DFT results

reaction Ti(N(CH3)2)3(Cp)* → Ti(N(CH3)2)3* + (Cp)* on Si-terminated C54-TiSi2(111) precovered with 4.4 I per nm², in-plane cell area 1.82 nm²
functional: harmonic transition-state theory on rev-vdW-DF2
remark: this method missed its lab check on clean surfaces' barriers; the layer rearranges into a higher form than its reference, and a lower one may exist; only an estimate, as no saddle converged; may be too fast, as any rise to the separated fragments isn't counted
log10 of the forward rate constant in s⁻¹ (200 °C): -5.0
log10 of the forward rate constant in s⁻¹ (300 °C): -2.2
log10 of the forward rate constant in s⁻¹ (400 °C): -0.3
log10 of the reaction probability per collision from the gas (300 °C, if the layer doesn't block it): -15.8

reaction Cu(P(CH3)3)(Cp)* → Cu(cyclo[CCHCHCHCH])(P(CH3)3)* + H* on Al-terminated θ-CuAl2(001) precovered with 2.7 CH3CH(CH2)CH3 per nm², in-plane cell area 1.83 nm²
functional: harmonic transition-state theory on optB88-vdW//rev-vdW-DF2
remark: the same calculation in rev-vdW-DF2 missed its lab check on clean surfaces' barriers; the surface itself rearranges; a bond is so stretched that an adsorbate may be little more than its pieces; the layer rearranges into a higher form than its reference, and a lower one may exist; the barrier may be far too high, as the path may not begin at the reactant's lowest pose; the search may have missed a lower arrangement of the layer; may be too fast, as any rise to the separated fragments isn't counted
log10 of the forward rate constant in s⁻¹ (200 °C): 6.5
log10 of the forward rate constant in s⁻¹ (300 °C): 8.0
log10 of the forward rate constant in s⁻¹ (400 °C): 9.0

the reaction CH4* → CH3* + H* on Ru(10-15) precovered with 7.4 CH3 per nm², 1.35 nm² cell
functional: harmonic transition-state theory on rev-vdW-DF2
remark: this method missed its lab check on clean surfaces' barriers
log10 of the forward rate constant in s⁻¹ (200 °C): 1.2
log10 of the forward rate constant in s⁻¹ (300 °C): 2.9
log10 of the forward rate constant in s⁻¹ (400 °C): 4.0
log10 of the backward rate constant in s⁻¹ (300 °C, per site at unit coverages): 9.6
log10 of the reaction probability per collision from the gas (300 °C, if the layer doesn't block it): -8.7

bond scission of adsorbed BH2F that gives BH2* and F* on rhodium (100)
functional: harmonic transition-state theory on optB88-vdW//rev-vdW-DF2
remark: the same calculation in rev-vdW-DF2 missed its lab check on barriers; the path may rise further; only an estimate, as no saddle converged; further bonds break past the saddle
log10 of the forward rate constant in s⁻¹ (200 °C): 12.3
log10 of the forward rate constant in s⁻¹ (300 °C): 12.2
log10 of the forward rate constant in s⁻¹ (400 °C): 12.2
log10 of the backward rate constant in s⁻¹ (300 °C, per site at unit coverages): 4.3
log10 of the reaction probability per collision from the gas (300 °C): -0.4

reaction AlCpI* → Al(Cp)* + I* on Al/Rh-terminated RhAl(110)
functional: harmonic transition-state theory on r2SCAN+rVV10//rev-vdW-DF2
remark: the same calculation in rev-vdW-DF2 missed its lab check on barriers; an adsorbate's ring lies on the surface, and has nearly left its metal; the barrier may be far too high, as the path may not begin at the reactant's lowest pose
log10 of the forward rate constant in s⁻¹ (200 °C): 7.0
log10 of the forward rate constant in s⁻¹ (300 °C): 8.3
log10 of the forward rate constant in s⁻¹ (400 °C): 9.1

the reaction Ni(CH2CHCH2)(Cp)* → Ni(Cp)* + CH2CHCH2* on Ni/Si-terminated NiSi(111) precovered with 2.6 N(CH3)2 per nm², 1.16 nm² cell
functional: harmonic transition-state theory on RPBE//rev-vdW-DF2
remark: the layer rearranges into a higher form than its reference, and a lower one may exist; the barrier may be too high, as the path starts above the reactants' lowest state; may be too fast, as any rise to the separated fragments isn't counted; the reactant is unbound in this method, so this means little
log10 of the forward rate constant in s⁻¹ (200 °C): 5.2
log10 of the forward rate constant in s⁻¹ (300 °C): 6.6
log10 of the forward rate constant in s⁻¹ (400 °C): 7.7

CH3CH2I* → C2H5* + I* on Ir(111) precovered with 2.9 PF3/nm², in-plane cell area 1.03 nm²
functional: harmonic transition-state theory on rev-vdW-DF2
remark: this method missed its lab check on clean surfaces' barriers
log10 of the forward rate constant in s⁻¹ (200 °C): 6.1
log10 of the forward rate constant in s⁻¹ (300 °C): 7.3
log10 of the forward rate constant in s⁻¹ (400 °C): 8.1
log10 of the backward rate constant in s⁻¹ (300 °C, per site at unit coverages): -2.8

reaction Al(C2H5)(EtCp)* → Al(C2H5)* + (EtCp)* on Al-terminated Ni2Al3(10-11)
functional: harmonic transition-state theory on optB88-vdW//rev-vdW-DF2
remark: the same calculation in rev-vdW-DF2 missed its lab check on barriers; an adsorbate's ring lies on the surface, and has nearly left its metal; the saddle has no imaginary mode on a rigid slab; the barrier may be too low, as DFT didn't follow the whole path
log10 of the forward rate constant in s⁻¹ (200 °C): 12.4
log10 of the forward rate constant in s⁻¹ (300 °C): 12.4
log10 of the forward rate constant in s⁻¹ (400 °C): 12.4

reaction cyclo[CH2CH2CHCHCH]* → CpH* + H* on Mo/Si-terminated tetragonal MoSi2(110)
functional: harmonic transition-state theory on rev-vdW-DF2
remark: this method missed its lab check on barriers
log10 of the forward rate constant in s⁻¹ (200 °C): 8.7
log10 of the forward rate constant in s⁻¹ (300 °C): 9.4
log10 of the forward rate constant in s⁻¹ (400 °C): 9.9
log10 of the backward rate constant in s⁻¹ (300 °C, per site at unit coverages): 7.9

the reaction Ni(Me-amd)2* → Ni(Me-amd)* + Me-amd* on Al/Ni-terminated NiAl(110) precovered with 5.5 C2H5 per nm², 1.64 nm² cell, Me-amd: N,N'-dimethylacetamidinate
functional: harmonic transition-state theory on RPBE//rev-vdW-DF2
remark: the layer rearranges into a lower form than its reference; the barrier may be far too high, as the path may not begin at the reactant's lowest pose; counts from the reactant's rearranged layer; the top may be too high, as its layer is in a higher form than the reactant's; the search may have missed a lower arrangement of the layer; the barrier may be far too high, as the top wasn't joined to the reactant; getting through the layer probably has a higher barrier; no saddle, as the path falls straight to the products; may be too fast, as any rise to the separated fragments isn't counted; the reactant is unbound in this method, so this means little
log10 of the forward rate constant in s⁻¹ (200 °C): -37.3
log10 of the forward rate constant in s⁻¹ (300 °C): -29.5
log10 of the forward rate constant in s⁻¹ (400 °C): -24.0

reaction PtO(Cp)* → Pt(Cp)* + O* on Pt(111)
functional: harmonic transition-state theory on optB88-vdW//rev-vdW-DF2
remark: the same calculation in rev-vdW-DF2 missed its lab check on barriers; an adsorbate's ring lies on the surface, and has nearly left its metal
log10 of the forward rate constant in s⁻¹ (200 °C): 10.3
log10 of the forward rate constant in s⁻¹ (300 °C): 10.9
log10 of the forward rate constant in s⁻¹ (400 °C): 11.3

reaction Mo(CH2CHCH2)Cp(CO)2* + O* → Mo(cyclo[CCHCHCHCH])(CH2CHCH2)(CO)2* + OH* on Mo(110) precovered with 4.6 O per nm², in-plane cell area 1.75 nm²
functional: harmonic transition-state theory on r2SCAN+rVV10//rev-vdW-DF2
remark: the same calculation in rev-vdW-DF2 missed its lab check on clean surfaces' barriers; the barrier may be too high, as the path starts above the reactants' lowest state; may be too fast, as any rise to the separated fragments isn't counted
log10 of the forward rate constant in s⁻¹ (200 °C, per site at unit coverages): -9.8
log10 of the forward rate constant in s⁻¹ (300 °C, per site at unit coverages): -6.0
log10 of the forward rate constant in s⁻¹ (400 °C, per site at unit coverages): -3.2

reaction Al(hfac)(CH3)* → Al(hfac)* + CH3* on Al/Cu-terminated η2-CuAl(001) (axes b < c < a), hfac: hexafluoroacetylacetonate
functional: harmonic transition-state theory on optB88-vdW//rev-vdW-DF2
remark: the same calculation in rev-vdW-DF2 missed its lab check on barriers
log10 of the forward rate constant in s⁻¹ (200 °C): -0.7
log10 of the forward rate constant in s⁻¹ (300 °C): 1.6
log10 of the forward rate constant in s⁻¹ (400 °C): 3.2
log10 of the backward rate constant in s⁻¹ (300 °C, per site at unit coverages): 6.6

elementary step WCl* → W* + Cl* over the silicon-terminated (112) facet of tetragonal WSi2 with iodine preadsorbed at 4.8 atoms nm⁻², in-plane cell area 1.24 nm²
functional: harmonic transition-state theory on r2SCAN+rVV10//rev-vdW-DF2
remark: the same calculation in rev-vdW-DF2 missed its lab check on clean surfaces' barriers; the saddle has no imaginary mode on a rigid slab; the surface itself rearranges; the layer rearranges into a higher form than its reference, and a lower one may exist
log10 of the forward rate constant in s⁻¹ (200 °C): 9.0
log10 of the forward rate constant in s⁻¹ (300 °C): 9.6
log10 of the forward rate constant in s⁻¹ (400 °C): 10.0

reaction Co(iPr-amd)2* → Co(iPr-amd)* + iPr-amd* on Si-terminated CoSi2(111) precovered with 2.0 N(CH3)2 per nm², 1.49 nm² cell, iPr-amd: N,N'-diisopropylacetamidinate
functional: harmonic transition-state theory on r2SCAN+rVV10//rev-vdW-DF2
remark: the same calculation in rev-vdW-DF2 missed its lab check on clean surfaces' barriers; a lower path may have been missed; only an estimate, as no saddle converged; may be too fast, as any rise to the separated fragments isn't counted; may be bound too weakly, as this method favours another spin
log10 of the forward rate constant in s⁻¹ (200 °C): 8.1
log10 of the forward rate constant in s⁻¹ (300 °C): 8.4
log10 of the forward rate constant in s⁻¹ (400 °C): 8.6
log10 of the reaction probability per collision from the gas (300 °C, if the layer doesn't block it): -3.0

Langmuir–Hinshelwood step RuCl2(CO)3* + Al* → RuCl(CO)3* + AlCl* on Al-precovered (14.9 Al per nm²), Al-terminated RuAl(100), in-plane cell area 1.61 nm²
functional: harmonic transition-state theory on r2SCAN+rVV10//rev-vdW-DF2
remark: the same calculation in rev-vdW-DF2 missed its lab check on clean surfaces' barriers; the surface itself rearranges; it may split as it lands; the layer is metastable; no saddle was found on the path; may be too fast, as any rise to the separated fragments isn't counted
log10 of the forward rate constant in s⁻¹ (200 °C, per site at unit coverages): 9.1
log10 of the forward rate constant in s⁻¹ (300 °C, per site at unit coverages): 9.9
log10 of the forward rate constant in s⁻¹ (400 °C, per site at unit coverages): 10.4

reaction Co(iPr-amd)2* + O* → Co(iPr-amd)* + CH3CH(CH3)NC(CH3)(O)NCH(CH3)CH3* on Co(0001), iPr-amd: N,N'-diisopropylacetamidinate
functional: harmonic transition-state theory on r2SCAN+rVV10//rev-vdW-DF2
remark: the same calculation in rev-vdW-DF2 missed its lab check on barriers; its magnetic state may differ from rev-vdW-DF2's; close to its periodic image, so may depend on the cell's size; the barrier may be too low, as DFT didn't follow the whole path; the barrier may be far too high, as the path may not begin at the reactant's lowest pose; only an estimate, as no saddle converged
log10 of the forward rate constant in s⁻¹ (200 °C, per site at unit coverages): -17.3
log10 of the forward rate constant in s⁻¹ (300 °C, per site at unit coverages): -12.7
log10 of the forward rate constant in s⁻¹ (400 °C, per site at unit coverages): -9.5
log10 of the backward rate constant in s⁻¹ (300 °C, per site at unit coverages): -9.4

reaction AlH3(N(CH3)3)* → AlH2(N(CH3)3)* + H* on Al/Co-terminated CoAl(110) precovered with 3.3 PF3 per nm², in-plane cell area 0.91 nm²
functional: harmonic transition-state theory on RPBE//rev-vdW-DF2
remark: may be too fast, as any rise to the separated fragments isn't counted
log10 of the forward rate constant in s⁻¹ (200 °C): 13.0
log10 of the forward rate constant in s⁻¹ (300 °C): 13.1
log10 of the forward rate constant in s⁻¹ (400 °C): 13.1
log10 of the reaction probability per collision from the gas (300 °C, if the layer doesn't block it): 0.0

AlClI3* dissociation to AlClI2* + I* on the (110) face of Al-terminated D0₂₃ (ZrAl3-type) ZrAl3
functional: harmonic transition-state theory on rev-vdW-DF2
remark: this method missed its lab check on barriers; an earlier saddle may be higher
log10 of the forward rate constant in s⁻¹ (200 °C): 12.5
log10 of the forward rate constant in s⁻¹ (300 °C): 12.5
log10 of the forward rate constant in s⁻¹ (400 °C): 12.5
log10 of the backward rate constant in s⁻¹ (300 °C, per site at unit coverages): 1.1

I loss from AlI3* to give AlI2* and I* on the Al-terminated (110) facet of Al3Ta already carrying 17.9 Ta adatoms per nm², in-plane cell area 1.4 nm²
functional: harmonic transition-state theory on rev-vdW-DF2
remark: this method missed its lab check on clean surfaces' barriers; an adsorbed state may be short-lived; it may split as it lands; may be too fast, as any rise to the separated fragments isn't counted; further bonds break past the saddle
log10 of the forward rate constant in s⁻¹ (200 °C): 12.0
log10 of the forward rate constant in s⁻¹ (300 °C): 12.1
log10 of the forward rate constant in s⁻¹ (400 °C): 12.1

the reaction Hf(NH3)F3* → Hf(NH3)F2* + F* on Hf/N-terminated HfN(100)
functional: harmonic transition-state theory on RPBE//rev-vdW-DF2
log10 of the forward rate constant in s⁻¹ (200 °C): 4.0
log10 of the forward rate constant in s⁻¹ (300 °C): 5.4
log10 of the forward rate constant in s⁻¹ (400 °C): 6.4
log10 of the backward rate constant in s⁻¹ (300 °C, per site at unit coverages): 3.4

reaction Ni(CH2CHCH2)(Cp)* → Ni(CH2CCH2)(Cp)* + H* on Ni-terminated δ-Ni2Si(100) (axes b < a < c) precovered with 13.4 Si per nm², in-plane cell area 1.05 nm²
functional: harmonic transition-state theory on r2SCAN+rVV10//rev-vdW-DF2
remark: the same calculation in rev-vdW-DF2 missed its lab check on clean surfaces' barriers; the surface itself rearranges; may be too fast, as any rise to the separated fragments isn't counted
log10 of the forward rate constant in s⁻¹ (200 °C): -12.7
log10 of the forward rate constant in s⁻¹ (300 °C): -8.1
log10 of the forward rate constant in s⁻¹ (400 °C): -4.8
log10 of the reaction probability per collision from the gas (300 °C): -4.3

the reaction cyclo[CH(SiH3)CHCHCHCH]* → cyclo[CH(SiH2)CHCHCHCH]* + H* on Si-terminated HfSi(210) (axes b < c < a)
functional: harmonic transition-state theory on optB88-vdW//rev-vdW-DF2
remark: the same calculation in rev-vdW-DF2 missed its lab check on barriers; the saddle has no imaginary mode on a rigid slab
log10 of the forward rate constant in s⁻¹ (200 °C): 9.3
log10 of the forward rate constant in s⁻¹ (300 °C): 9.8
log10 of the forward rate constant in s⁻¹ (400 °C): 10.2
log10 of the backward rate constant in s⁻¹ (300 °C, per site at unit coverages): 11.6
log10 of the reaction probability per collision from the gas (300 °C): 0.0

TiCl3–Cl bond-breaking step TiCl4* → TiCl3* + Cl* on Al-terminated Al3Ti(110) with 7.1 CH3 nm⁻² preadsorbed, in-plane cell area 1.4 nm²
functional: harmonic transition-state theory on RPBE//rev-vdW-DF2
remark: the layer has a lower arrangement that the search missed; the surface itself rearranges; the layer rearranges into a higher form than its reference, and a lower one may exist; the search may have missed a lower arrangement of the layer; the layer is metastable; getting through the layer probably has a higher barrier; only an estimate, as no saddle converged; may be too fast, as any rise to the separated fragments isn't counted; the reactant is unbound in this method, so this means little
log10 of the forward rate constant in s⁻¹ (200 °C): -15.7
log10 of the forward rate constant in s⁻¹ (300 °C): -11.1
log10 of the forward rate constant in s⁻¹ (400 °C): -7.9